| Crystal | Space group | Case | Theory | Remark | Result | expt. |
|---|---|---|---|---|---|---|
| Al1 Au3 Mg4 | R-3m, rhombohedral | - | MS-PBEl | - | formation energy -0.51 eV per atom | - |
| niobium pentoxide | C2/m, monoclinic | - | hybrid DFT (HSE06) | - | computed band-gap energy 4.13 eV | Nb2O5 (phase not stated): band gap 3.4 eV (approximate) |
| ordered Mg0.5Hg0.5Se0.75Te0.25 | R3m, rhombohedral | - | hybrid DFT (HSE06) | - | computed band-gap energy 0.39 eV | - |
| Fe6 Ge1 Mn1 | P-6m2, hexagonal | - | SevenNet-0 (machine-learned potential) | - | bulk modulus K 108 GPa | - |
| H1 Nb1 S1 Se1 | R3m, rhombohedral | -1.5% uniaxial strain along [11-20] | r2SCAN+D3(BJ) | doubtful | effective mass of electrons 0.69 m_e | - |
| Cl6 Mg1 Zn2 | C2/m, monoclinic | -0.75% biaxial strain in the (001) plane | r2SCAN+rVV10 | - | effective mass of electrons 0.45 m_e | - |
| yttrium oxide | Pbca, orthorhombic | on the lattice of In2O3 | DFT (r2SCAN) | - | computed band-gap energy 5.33 eV | unstrained Y2O3 (Ia-3): band gap 5.5 eV |
| Al1 Pd3 | Pm-3m, cubic | - | DFT (r2SCAN) | - | elastic stiffness coefficient c44 90.20 GPa; Poisson's ratio (Voigt–Reuss–Hill average) 0.359; longitudinal wave velocity of the polycrystalline aggregate 5.131 km s⁻¹; shear sound speed (polycrystalline) 2.403 km s⁻¹; Debye temperature derived from elastic moduli 330.0 K | - |